Calculations on anatase TiO2 (I41/amd) with F on 1.56% of the O sites (9.1×10²⁰ cm⁻³) (periodic array of neutral dopants, at the undoped r2SCAN lattice, no spin-orbit coupling) with LAK on r2SCAN geometries (remark: not checked against measurements) yield a Fermi energy above the conduction band edge for jellium doping of the pure host to the same electron density of 0.308 eV.
Calculations on a Be-on-Ge substitution in rutile germanium oxide with DD-RSH-CAM (remark: a further charge may be stable) yield a most positive stable charge of 0.00 e and a lowest stable charge state of -2 e.
With hybrid DFT (HSE06), we obtain for Zr on Al's site next to interstitial H in α-Al2O3 (R-3c) (in its lowest form at each charge) (remark: the pair may not be bound; not checked against measurements) a thermodynamic transition level ε(+2/0) relative to the valence band maximum at a hydrostatic volumetric strain of -1.5% of 4.216 eV, a thermodynamic transition level ε(+2/0) relative to the valence band maximum at a hydrostatic volumetric strain of +1.5% of 4.302 eV, a thermodynamic transition level ε(+2/0) relative to the valence band maximum under -2% biaxial strain in the (001) plane of 4.329 eV, a thermodynamic transition level ε(+2/0) relative to the valence band maximum under +2% biaxial strain in the (001) plane of 3.991 eV, a defect level E(+2/0) − Ev in the most stable orientation, uniaxially stressed along [100] to -1% strain of 4.292 eV and a defect level E(+2/0) − Ev in the most stable orientation, uniaxially stressed along [100] to +1% strain of 4.222 eV.
With TASK on r2SCAN+rVV10 geometries, we obtain for MoTe2 (2H polytype, P63/mmc) containing 5.4×10²⁰ Tc atoms per cm³ on 4.17% of its Mo lattice sites (bulk layered crystal, periodic array of neutral dopants, at the undoped r2SCAN+rVV10 lattice, site symmetry mm2, no spin-orbit coupling) (remark: not checked against measurements; another form is close in energy, and other methods may prefer it) a calculated center of gravity of the majority-spin in-gap impurity band relative to the valence-band maximum of 0.54 eV, a calculated offset from the valence band maximum to the bottom of the majority-spin in-gap dopant band of 0.41 eV, a calculated energy from the top of the valence band to the top of the majority-spin impurity band within the bandgap of 0.60 eV, a filling fraction of the dopant-induced majority-spin band in the gap of 100 %, a Tc character of the majority-spin in-gap impurity band of 24 % and a weight of the majority-spin in-gap impurity band on the neighbors of Tc of 13 %.
Calculations on the third intermediate in the aqueous cleavage of the Si-As bond of SiF3-AsH2 (a cluster model of arsenic-doped silicon) by OH⁻ (3 further explicit waters, etchant at 1 mol/L, associative path; at this point: with the bond broken and a new group on the center) with B3LYP-D4/C-PCM yield a Si–As_LG distance (LG: leaving group) of 4.493 Å, a new-bond length d(Si–O) of 1.556 Å and an entering group–reaction centre–leaving group bond angle of 77 °.
With rev-vdW-DF2, we obtain for an ordered monolayer of the sulfonic acid C12H26O3S (R-SO3H → RSO3* + H*, R = dodecyl, H* on a surface anion) on adsorbate-free rutile-type TiO2(110) (3.49 molecules per nm², 2 per cell) (remark: this kind of calculation missed its lab check; sensitive to the slab's thickness; such changes were mostly too negative) a surface-dipole contribution to the work function change on coating (vacuum-level step, no band bending) of -0.90 eV.
Calculations on a bilayer of GaSe-type GaInSe2 (Se-Ga-In-Se from the bottom) on GaSe-type GaInSe2 (Se-In-Ga-Se from the bottom) sliding from AbbA BccB to AbbA CaaC stacking (sites lettered from the bottom, anions in capitals) with r2SCAN+rVV10 (remark: not checked against measurements; the shear stress is rough) yield a max. interlayer shear stress of 300 MPa.
With HISS, we obtain for F substituting for the O of an O dangling bond backed by a single Si, near the a-SiO2/monolayer MoS2 interface (1.5 Å into the amorphous SiO2 from interface 1) (remark: one site in one model; shallow levels aren't counted) a q (stable for all EF in the 1L-MoS2 gap) of 0.00 e.
Calculations on the Ti-H pair (Ti on Al's site and interstitial H) in Al (Fm-3m) (108-site supercell) with RPBE on rescaled r2SCAN geometries (remark: not checked against measurements) yield a maximum binding energy among the configurations examined (attraction positive) of 0.290 eV.
With DFT (r2SCAN), we obtain for Ca-Hf co-doped h-BN-like AlN (16.7% Ca, 16.7% Hf of cation sites), constrained to be planar (clamped to the wurtzite phase's (0001) plane at +2% biaxial strain, one quasi-random Al32Ca8Hf8N48 cell) (remark: not checked against measurements) a lattice parameter a of 3.369 Å and a cell parameter c of 4.556 Å.
With RPBE//rev-vdW-DF2, we obtain for the reaction NiCp(NO)* → Ni(NO)* + (Cp)* on Al/Ni-terminated NiAl(110) precovered with 3.0 (Cp) per nm² (1.64 nm² cell) (remark: a lower path may have been missed; only an estimate, as no saddle converged; the reactant is unbound in this method, so this means little) an energy barrier for the surface reaction from the adsorbed initial state of 1.90 eV.
With r2SCAN+rVV10, we obtain for a Si atom (in C3H9Si; bonded to 3 C, and to Au of the surface) of the adsorbed product of the step SiMe3(NMe2) → SiMe3* + NMe2* on clean Au(111) (coverage 0.86 per nm²) (remark: the real surface's full reconstruction is left out; the product may have lower forms) a r(Si-C) of 1.87 Å, a d(Si–Au_surf) of 2.40 Å and a height z (z = 0 at the top heavy atom of the adsorbate-free surface) of 2.6 Å.
Calculations on gaseous GeH3(vinyl) (name: vinylgermane) with binary-encounter-Bethe (BEB) theory on G0W0 levels//ωB97X-D3(BJ) (remark: not checked against measurements) yield a total ionisation cross section σ_ion for 100 eV electrons of 9.40 Å², a total ionisation cross section σ_ion for 200 eV electrons of 7.13 Å², a total ionisation cross section σ_ion for 500 eV electrons of 4.04 Å² and a total ionisation cross section σ_ion for 1000 eV electrons of 2.41 Å².
Calculations on an orthorhombic (Pca2_1) Hf0.5Zr0.5O2(001) ferroelectric capacitor with Mo(110) electrodes at zero bias (8 cation planes thick, ordered alloy, bcc Mo strained to fit the film, abrupt single-domain model, polarization counted from cubic fluorite, with 1/2 O removed and 1/2 F added for each outermost cation at its top interface, polarized toward the top interface) with LDA on r2SCAN+rVV10 geometries (remark: not checked against measurements) yield a top-interface CBO shift from the stoichiometric-interface value of 0.13 eV.
With r2SCAN+rVV10, we obtain for GaN(10-10), with one NH2 on each top Ga and one H on each top N, after adsorbing 2.0 HF per nm² (0.99 nm² cell) a number of cleaved back bonds in the supercell of 0.
Calculations on intact adsorbed SiH2Cl2 on hydroxylated MgO(111) (13.1 bridging OH/nm²) (coverage 1.09 per nm²) with r2SCAN on r2SCAN+rVV10 geometries (remark: at best metastable, as a reacted form is lower; a bond of the surface opens) yield a vacuum-level shift upon adsorption (vs. the adsorbate-free surface) of 2.77 eV.